r2SCAN gives SrPb3 [Pm-3m] a mixing enthalpy (reference states: Sr and Pb, both in space group Fm-3m) of -437.1 meV per atom.

PBE gives SrPb [#123] (remark: doubtful: the cell and its end members may not have kept one structure) a mixing enthalpy (reference states: Sr and Pb, both in space group Fm-3m) of -510.4 meV per atom.